Simulation summary

Co9Al (P4/m), compare: mixture / LDA / calculated band gap in LDA 0.00 eV
Pa2GeS (R-3m), compare: elements / LDA / calculated band gap in LDA 0.00 eV
Zr2Ir2SbAs (P-4m2), compare: mixture / LDA / calculated band gap in LDA 0.93 eV
B5C2N5 (P3m1), compare: mixture / LDA / calculated band gap in LDA 3.93 eV
Ta2VC2 (R-3m), compare: mixture / LDA / calculated band gap in LDA 0.00 eV
γ-trisilicon tetranitride (Fd-3m), compare: structure / LDA / calculated band gap in LDA 3.36 eV [measured: band gap 4.8 eV (c (cubic))]